First-principles data

According to detailed balance with unit sticking on optB88-vdW//rev-vdW-DF2, iPr-dad adsorbed on Al-terminated NiAl(100) (iPr-dad: 1,4-diisopropyl-1,4-diazabutadiene) (remark: the same calculation in rev-vdW-DF2 missed its lab check on binding energies) has a log10 of the desorption rate constant in s⁻¹ (200 °C) of -26.1, a log10 of the desorption rate constant in s⁻¹ (300 °C) of -18.0 and a log10 of the desorption rate constant in s⁻¹ (400 °C) of -12.4.
According to LAK on r²SCAN geometries, a Ga atom (bonded to 4 O; 3.70 Å from the defect) at interstitial H (charge -1; as a hydroxyl; nearest metals Ga at 2.5 Å, In at 2.7 Å, Ga at 2.8 Å, Ga at 3.0 Å and In at 3.1 Å) in amorphous ternary oxide containing indium and gallium in a mole ratio of 1 to 2 (remark: such values missed their lab check; a learned potential made the glass; metals trap two of the electrons, and in HSE06 such forms are almost never as stable as charge +1; the sign means little, as η is near 1) has a quadrupole coupling C_Q of ⁷¹Ga of -24.0 MHz.
According to harmonic transition-state theory on r²SCAN+rVV10//rev-vdW-DF2, CH3CH2OH* dissociation to CH2CH2OH* + H* on CH2CHCH2/Ru(0001) with 2.9 CH2CHCH2 species/nm² (simulation cell of 1.02 nm² in the surface plane) (remark: the same calculation in rev-vdW-DF2 missed its lab check on clean surfaces' barriers) has a log10 of the forward rate constant in s⁻¹ (200 °C) of 4.7, a log10 of the forward rate constant in s⁻¹ (300 °C) of 5.9, a log10 of the forward rate constant in s⁻¹ (400 °C) of 6.7 and a log10 of the backward rate constant in s⁻¹ (300 °C, per site at unit coverages) of 3.2.
At the ωB97X-D3(BJ) level, the abstraction reaction Zn(C2H5)2 + NH2 → Zn(CH3CH)(C2H5) + NH3 in the gas phase shows a reaction entropy at 298 K and 1 bar of 14.7 J/(mol K) and a zero-point contribution to the reaction enthalpy of 5.1 kJ/mol.
At the rev-vdW-DF2 level, the band of the Si-O stretch of O bonded to Hf and Si (mixed with the Hf-O stretch of O bonded to Hf and Si; one mode per cell) at the reacting site after the step O-Hf(OMe)3* + H2O → O-Hf(OH)(OMe)2* + MeOH (earlier: Hf(OMe)4 monomer binds at O-H and loses OMe as MeOH) on OH-terminated α-cristobalite SiO2(101) with 4.9 single Si-OH groups per nm² (lateral cell size 1.6 nm²) (remark: the product may have lower forms) shows a mean length of the stretching bonds of 1.617 Å.
According to r²SCAN+rVV10//rev-vdW-DF2, Mo(CH2CHCHCH2)3* dissociation to Mo(CH2CHCHCH2)2(CH2CHCCH2)* + H* on NH/Mo(110) with 9.1 NH species/nm² (simulation cell of 1.75 nm² in the surface plane) (remark: the same calculation in rev-vdW-DF2 missed its lab check on clean surfaces' barriers; the layer has a lower arrangement that the search missed; it binds differently on the clean surface) has an energy of the transition state less that on the clean surface, both relative to the gas of 5.18 eV.
According to HSE06 on r²SCAN geometries, an O atom (bonded to 3 In and 1 Ga at 1.86 to 2.56 Å) in amorphous ternary oxide containing indium and gallium in a mole ratio of 2 to 1 (pristine, quenched model 3) (remark: such values missed their lab check; a learned potential made the glass) has a quadrupole coupling C_Q of ¹⁷O of 4.41 MHz.
At the r²SCAN with HSE06 band edges level, interstitial Mn in HfO2 [Pca21] (remark: a lower state may be missing; less sure for a partly filled d or f shell; an unsure finite-size correction; the host's gap may be too narrow) shows a transition level above valence band (+4/+3) of 1.95 eV and a transition level below conduction band (+4/+3) of 4.13 eV.
At the HSE level, a vanadium substitutional on titanium in tetragonal strontium titanate (defect charge 0, electron spin 1/2, point symmetry ~C1) (remark: some of the distortion may be the host's own) shows a net spin on all the O atoms of 0.03 electrons, a net spin on all the Sr atoms of 0.00 electrons, a net spin on all the Ti atoms of 0.03 electrons and a net spin on all the V atoms of 0.94 electrons.
At the HSE06 on r²SCAN geometries level, an In atom (bonded to 6 O; to 5 O without the defect; 3.02 Å from the defect) at interstitial H (charge -1; as a hydroxyl; nearest metals In at 2.6 Å, In at 3.0 Å, In at 3.0 Å, In at 3.3 Å and In at 3.3 Å) in amorphous In-Zn oxide (In:Zn = 5:1) (remark: such values missed their lab check, which had only other elements; a learned potential made the glass; the structure isn't a minimum in HSE06; it may ionize in a larger cell; metals trap two of the electrons, and in HSE06 such forms are almost never as stable as charge +1; includes a lasting rearrangement of the glass) shows a quadrupole coupling C_Q of ¹¹⁵In of -258 MHz.
At the ωB97M-V//ωB97X-D3(BJ) level, the vapor-phase oxidative addition (OA) step CoCl2 + CH3CH2I → Co(C2H5)Cl2I (remark: this method missed its lab check on activation energies; backside and radical paths weren't searched) shows an activation enthalpy at 298 K (from separated reactants, doublet path) of 161.8 kJ/mol.
According to HSE06 on r²SCAN+rVV10 geometries, polar orthorhombic (Pca21) ZrO2 with La on 6.25% of the cation sites and compensating vacancies on 1.56% of the O sites (clamped to the polar phase's (111) plane at +2% biaxial strain, in its own lowest orientation, one quasi-random Zr30La2O63 cell) (remark: not checked against measurements) has an energy relative to the polar Pca21 film of 0.0 meV per formula unit.
At the r²SCAN level, an N dangling bond (backed by two Si and one Ga) with added F near the interface of Si3N4 on the polar faces of GaN (1.1 Å into the amorphous Si3N4 from interface 1, the Ga face, (0001), of GaN against Si3N4) (remark: one site in one model; the site was built around H, so may be tight; a lower structure may be missing; the passivant doesn't stay bonded at the defect; the defect moves or rebonds away from this site; not checked against measurements) shows a binding energy (positive if bound) relative to interstitial F 4.7 Å into the amorphous Si3N4 (Fermi level at the VBM of GaN) of -1.17 eV, a binding energy (positive if bound) relative to interstitial F 4.7 Å into the amorphous Si3N4 (Fermi level at mid-gap of GaN) of -0.71 eV and a binding energy (positive if bound) relative to interstitial F 4.7 Å into the amorphous Si3N4 (Fermi level at the CBM of GaN) of -0.71 eV.
At the r²SCAN with HSE06 band edges level, a gold substitutional on aluminum in cubic Al3 As4 In1 [P-43m, #215] (ordered alloy, under the most favorable growth conditions for the defect, Δμ_Au = 0 eV and Δμ_Al = -1.17 eV relative to the elemental phases) (remark: a lower state may be missing; not checked against measurements) shows a formation energy with Fermi level at valence band top (charge +1) of 1.27 eV and a formation energy with Fermi level at valence band top (charge 0) of 1.67 eV.
According to HSE06 on r²SCAN geometries, a Ga atom (bonded to 5 O; to 4 O without the defect; 3.39 Å from the defect) at an O vacancy (charge +2; the missing O was bonded to 2 Ga and 1 Zn; nearest metals Zn at 2.2 Å, Ga at 2.9 Å, Ga at 3.4 Å, Ga at 3.4 Å and Zn at 3.4 Å) in amorphous Ga-Zn oxide (Ga:Zn = 2:1) (remark: such values missed their lab check; a learned potential made the glass; includes a lasting rearrangement of the glass) has a quadrupole coupling C_Q of ⁷¹Ga of 28.9 MHz.
According to RPBE//rev-vdW-DF2, WF6 on Si-terminated tetragonal WSi2(112) with 14.5 preadsorbed F atoms per nm² (simulation cell of 1.24 nm² in the surface plane) (remark: the same calculation in rev-vdW-DF2 missed its lab check on clean surfaces; the surface itself rearranges; the layer rearranges into a lower form than its reference; may include a further rebuilding of the surface; it binds differently on the clean surface) has a change in adsorption energy from the clean surface (positive if weaker) of 0.42 eV.
At the binary-encounter-Bethe (BEB) theory on Hartree-Fock orbitals with an ωB97M-V threshold level, gaseous SiH3(nPr) (name: propylsilane) (remark: this method missed its lab check) shows a peak total electron-impact ionization cross section of 12.4 Å².
At the ωB97M-V/SMD//B3LYP-D4 level, the aqueous cleavage of the Si-Si bond of SiH-Si at a corner of a ten-atom silicon cage capped with H, as on a (111) face (a cluster model of silicon), by HF2⁻ with NH4⁺ (reactants plus 3 explicit H2O, preformed etchant complex conc. 1 M, associative mechanism) (remark: this method missed its lab check; rough, as its top isn't a saddle) shows a Gibbs energy barrier at 25 °C (largest rise from the reactants or any minimum reached first) of 115.4 kJ/mol and a log10 of the Eyring rate per bond in s⁻¹ (25 °C, 1 mol/L of preassociated etchant) of -7.4.
According to r²SCAN molecular dynamics, the recoil ejection of Cl from the surface of clean Ge(100)-p(2×2) buckled-dimer surface after addition of 3.1 Cl atoms per nm² (4.041 eV primary knock-on atom Cl in the topmost position, 1 Cl–Ge bond to the slab, directed along the normal toward vacuum, 1.28 nm² cell, 0 K, one simulation) has a force pulling the Cl back (at 13.14 fs) of 2.30 eV/Å, a force pulling the Cl back (at 25 fs) of 1.96 eV/Å, a force pulling the Cl back (at 42.73 fs) of 1.38 eV/Å, a force pulling the Cl back (at 65.66 fs) of 0.65 eV/Å and a force pulling the Cl back (at 92.35 fs) of 0.26 eV/Å.
At the HSE level, interstitial chromium in tetragonal Al1 Ga1 Sb2 [P-4m2, #115] (atomically ordered alloy) (remark: a lower state may be missing; a further charge may be stable; this method missed its lab check) shows a highest stable charge of 1 e and a lowest stable charge of 0.00 e.
At the G0W0@ωB97X-D3(BJ)//ωB97X-D3(BJ) level, gaseous SOBr (name: bromooxosulfur) (remark: not checked against measurements) shows a binding energy of occupied level 7 (counted from the highest, with levels of like energy grouped) of 12.1 eV, a binding energy of occupied level 8 (counted from the highest, with levels of like energy grouped) of 14.3 eV, a binding energy of occupied level 9 (counted from the highest, with levels of like energy grouped) of 15.2 eV, a binding energy of occupied level 10 (counted from the highest, with levels of like energy grouped) of 15.7 eV, a binding energy of occupied level 11 (counted from the highest, with levels of like energy grouped) of 15.8 eV and a binding energy of occupied level 12 (counted from the highest, with levels of like energy grouped) of 16.1 eV.
At the r²SCAN ΔSCF on HSE06 geometries level, an N atom (bonded to 1 Al at 1.80 Å and 3 Ga at 1.90 to 1.96 Å; 1.9 Å from the defect's centre; 1.6 Å into the Al0.25Ga0.75N from the interface at the metal face (0001) of Al0.25Ga0.75N) at a Ga dangling bond (backed by three N) (charge +1; 0.7 Å into the Al0.25Ga0.75N from the interface at the metal face (0001) of Al0.25Ga0.75N) in a stack of SiO2 on the polar planes of Al0.25Ga0.75N (remark: atoms' shifts narrowly missed their lab check; one small model of the interface) shows a core-level N 1s binding-energy shift (relative to the mean line inside the Al0.25Ga0.75N without the defect) of 0.33 eV.
At the HSE06 on r²SCAN+rVV10 geometries level, polar orthorhombic HfO2 (space group 29) with cation-site In at 6.25% and compensating O vacancies on 1.56% of the O sublattice ((001) epitaxial film, biaxial strain of -2%, alloy modelled by one Hf30In2O63 SQS, spatially uniform switching where the spacer layers turn polar and the polar layers turn into spacers) shows a theoretical band gap (at the transition state) of 5.3 eV.
According to binary-encounter-Bethe (BEB) theory on G0W0 levels//ωB97X-D3(BJ), gaseous Si(NMe2)(OMe) (name: (dimethylamido)(methoxo)silicon) (remark: not checked against measurements) has a total electron-impact ionization cross section at 70 eV of 16.7 Å², a total electron-impact ionization cross section at 100 eV of 16.2 Å², a total electron-impact ionization cross section at 200 eV of 12.8 Å², a total electron-impact ionization cross section at 500 eV of 7.51 Å² and a total electron-impact ionization cross section at 1000 eV of 4.55 Å².